crystal	space group	system	theory	remark	result
CsCl-type CuGd	-	-	HSE06	-	DOS near EF (about ±0.2 eV) 0.559 states/eV per atom; spin polarization near the Fermi level 7.89 %; largest local spin magnetic moment μ_spin 7.147 μ_B
Ga₂Fe₃ (112̄0)	R3̄m	6.1-Å-thick slab	HSE12	doubtful: the cells may be in different spin or electronic states, so their differences needn't come from the stated change	DOS near EF (about ±0.2 eV) 0.249 states/eV per atom; spin polarization near the Fermi level -7.71 %; largest local spin magnetic moment μ_spin 3.173 μ_B
Al₂La₃Mg (110)	P4/mmm	10.6-Å-thick slab	WC	-	DOS near EF (about ±0.2 eV) 0.982 states/eV per atom
Y₃Ca	-	slab model of the (0001) surface, film thickness ca. 11 Å, {0001} surface in the underlying hexagonal setting	LDA	-	DOS near EF (about ±0.2 eV) 2.570 states/eV per atom
Zn₂PdTi	F4̄3m	-	PBEsol	-	DOS near EF (about ±0.2 eV) 0.492 states/eV per atom; mean magnitude of the group velocity on the Fermi surface 3.109 10⁵ m/s; polycrystalline shear modulus in the Voigt-Reuss-Hill approximation 36.49 GPa; aggregate Young's modulus Y (VRH) 101.1 GPa; second-order elastic constant C11 156.9 GPa; second-order elastic constant C12 141.0 GPa
IrTi	-	slab model of the (010) surface, ~8 Å thick ({110} of the parent tetragonal lattice), outermost Ir replaced by Ni	HSE06	-	DOS near EF (about ±0.2 eV) 0.950 states/eV per atom
CoRuZrSc (110)	P4mm	9.0-Å-thick slab	r2SCAN	-	DOS near EF (about ±0.2 eV) 0.605 states/eV per atom; spin polarization near the Fermi level -18.88 %
Al₂Cu₄Sr₃ (110)	C2/m	16.0-Å-thick slab	SG4	-	DOS near EF (about ±0.2 eV) 0.647 states/eV per atom
Sc5Se4S	Immm	(010) surface, 5.3 Å film	HSE06	-	DOS near EF (about ±0.2 eV) 0.380 states/eV per atom
ordered Hf₀.₅Zr₀.₅Zn₂	-	slab model of the (100) surface, t_film ≈ 8 Å, surface ∥ parent {11-20}_hex, Li replacing the outermost Zn	r2SCAN	-	DOS near EF (about ±0.2 eV) 0.951 states/eV per atom
MoTi₂Sb (110)	P4/mmm	12.0-Å-thick slab	PBEsol	-	DOS near EF (about ±0.2 eV) 0.872 states/eV per atom
9R Li (0001)	R3̄m	22.3-Å-thick slab	vdW-DF	-	DOS near EF (about ±0.2 eV) 0.492 states/eV per atom